Simulation summary

| formula | space group | case | method | remark | result |
|---|---|---|---|---|---|
| amorphous In₂O₃ | - | O atom (bonded to 4 In; 2.74 Å from the defect) at an O vacancy holding two H (charge 0; as two H on metals; the missing O was bonded to 4 In; nearest metals In at 1.8 Å, In at 2.4 Å, In at 2.5 Å, In at 3.1 Å and In at 3.7 Å) | HSE06 on r²SCAN geometries | such values missed their lab check; a learned potential made the glass | C_Q (e²qQ/h) of ¹⁷O -1.82 MHz |
| amorphous InGaZnO₄ | - | O atom (bonded to 2 In, 1 Ga and 1 Zn; 3.07 Å from the defect) at interstitial H (charge +1; as a hydroxyl; nearest metals In at 2.5 Å, Ga at 2.6 Å, Ga at 2.7 Å, Zn at 2.7 Å and In at 3.0 Å) | r2SCAN | such values missed their lab check; a learned potential made the glass; the sign means little, as η is near 1 | C_Q (e²qQ/h) of ¹⁷O -1.85 MHz; asymmetry parameter η of the electric field gradient tensor 0.99 |
| CH3N(C)CH3 adsorbed on Al/Rh-terminated RhAl(110) | - | - | r²SCAN+rVV10//rev-vdW-DF2 | the same calculation in rev-vdW-DF2 missed its lab check | ΔE_form with CH₄, NH₃ and H₂ gases as the energy reference 3.13 eV |
| dissociative electron ionisation of isolated CF₃SO₃H to CF₃SO₃⁺ + H + 2e⁻ (cation rearranged) | - | parent molecule: trifluoromethanesulfonic acid | r²SCAN-D4//ωB97X-D3(BJ) | not checked against measurements | thermochemical reaction threshold ΔE(0 K) 12.95 eV |
| SiF₂I adspecies on the Si termination of tetragonal WSi₂(112) | - | - | RPBE//rev-vdW-DF2 | the same calculation in rev-vdW-DF2 missed its lab check; some starts fell apart, so it may be short-lived | formation energy ΔEf with respect to gaseous HF, SiH₄, HI and H₂ -3.35 eV |
| α-quartz SiO2 | P3221 | As on Si's site next to N on O's site, charge -1, spin 1/2, about C1 symmetry, nucleus: O with 2 Si at 1.60 to 1.61 Å, 4.4 Å from the atom with the most spin | DD-PBE0 on HSE06 geometries | this charge is never the stable one | ¹⁷O A_iso -7.79 MHz; anisotropic ¹⁷O hyperfine coupling constant b (A∥ = a + 2b) -0.90 MHz; ¹⁷O CQ -5.44 MHz; Voronoi atomic spin population ρ 0.006 electrons |
| Ru(0001), with a quarter layer of O in hcp hollows (2×2) | - | surface Ru atom (bonded to 9 Ru, and to 2 O of the adsorbate; 1.3 Å below the adsorbate-free surface's top heavy atom) beside intact adsorbed RuO4, coverage 0.99 per nm² | r²SCAN+rVV10 | partly dissociated, with a bond stretched by over 18%; at best metastable, as a reacted form is lower | min. Ru-Ru bond distance 2.54 Å; longest Ru–Ru bond 2.74 Å; surface–adsorbate Ru–O bond length 2.15 Å |
| gas-phase reaction SnMe3 → SnMe2 + Me | - | - | a collision-limit estimate on ωB97M-V//PBE0-D3(BJ) | not checked against measurements | log10(k∞,max/s⁻¹) at 200 °C -0.8; log10(k∞,max/s⁻¹) at 300 °C 2.4; log10(k∞,max/s⁻¹) at 400 °C 4.7 |
| vacancy on an O site in a stack of amorphous HfO₂ with TaN(001) electrodes on both sides | - | 4-fold Hf-coordinated site in a-HfO₂, 5.7 Å from the electrode's outermost plane at interface 1, 8.0×10¹³ cm⁻² | HSE06 | one site in one model | defect charge state q at the Fermi level of the electrode 0.00 e; number of electrons the electrode gains from the defect, from Bader analysis 0.03; nearest Hf-Hf distance spanning the vacancy 3.21 Å |
| Zn-Si co-doped wurtzite GaN with 4.17% Zn and 4.17% Si on the cation sites | - | 0 GPa, one Ga₄₄Zn₂Si₂N₄₈ quasirandom supercell, lowest of the unconstrained ferroelectric switching paths found, 48 formula units | PBEsol | not checked against measurements | energy barrier to polarisation reversal, ΔEb 113.4 meV per formula unit |
| ReHfSi | P-62m, #189 | at the r2SCAN equilibrium geometry | r²SCAN+SOC | - | ballistic conductance per unit area across the (0001) plane 0.306 ×10¹⁵ S/m²; ballistic conductance per unit area across the (10-10) plane 0.131 ×10¹⁵ S/m²; ballistic conductance per unit area across the (11-20) plane 0.135 ×10¹⁵ S/m²; ballistic conductance per unit area across the (10-11) plane 0.278 ×10¹⁵ S/m² |
| reaction [Sb(OH)₅(H₂O)](aq) ⇌ [Sb(OH)₆]⁻(aq) + H⁺(aq) | - | - | r²SCAN-D4/SMD//B3LYP-D4 with 12 explicit outer waters | the same calculation in ωB97M-V/SMD missed its lab check; the method's mean absolute error on like measurements is 2.6 log units | acid dissociation exponent at 25 °C 2.7 |
| porous methylated silica glass (SiCOH) containing two CH3 groups per three Si (modeled by Si₂₇C₁₈O₄₅H₅₄) | - | reaction Si-O + NH3 → Si-NH2 + H-O of one molecule with one Si-O bond, one representative site, d(Si–O) = 1.63 Å, ∠Si–O–Si = 137°, attacked Si bound to 4 O, leaving O to 2 Si | r²SCAN+rVV10 | this method missed its lab check on reaction energies; the glass is a bond-switching model | ΔrG at 25 °C and gas partial pressures of 1 bar each 0.96 eV; ΔrG at 400 °C and gas partial pressures of 1 bar each 1.58 eV; ΔrG at 900 °C and gas partial pressures of 1 bar each 2.36 eV |
| Cl transfer from adsorbed SiClF to the Ni/Si-terminated NiSi(010) surface (unit cell with b < a < c) to give SiF* and Cl* | - | - | harmonic transition-state theory on optB88-vdW//rev-vdW-DF2 | the same calculation in rev-vdW-DF2 missed its lab check on barriers; the surface itself rearranges | log10 of the forward rate coefficient in s⁻¹ at 200 °C 8.4; log10 of the forward rate coefficient in s⁻¹ at 300 °C 9.1; log10 of the forward rate coefficient in s⁻¹ at 400 °C 9.6; log10 of the reverse rate coefficient in s⁻¹ per surface site at 300 °C, for unit coverages of the reacting species 6.3 |
| a-HfO₂ (6.7 F/nm²) | - | surface Hf atom (bonded to 4 O and 2 F, and to O of the adsorbate; 3.4 Å below the adsorbate-free surface's top heavy atom) beside reacted MoO2Cl2 (split into ClMoO2 (on Hf and O) and Cl (on Hf)), at a coverage of 0.84/nm² | HSE06 ΔSCF on r²SCAN+rVV10 geometries | its lab check passed, but had no case like this; one small patch, and a learned potential made the glass; the surface is metastable, as it has a lower form; other products may be lower; less sure for a transition metal in a compound | Hf 4f7/2 core-level shift with respect to the substrate line 0.87 eV |
| gas-phase dissociative electron attachment e⁻ + Nb(NtBu)(NEt2)3 → Nb(NEt2)3⁻ + NtBu | - | - | r²SCAN-D4//ωB97X-D3(BJ) | not checked against measurements; the double hybrid and the other functionals disagree | thermochemical reaction threshold ΔE(0 K) 5.23 eV |